Simulation summary

monoclinic Hf2N2O in No. 11, (010)-oriented surface, slab thickness = 5.1 Å / DFT-r2SCAN / electron affinity χ: 2.46 eV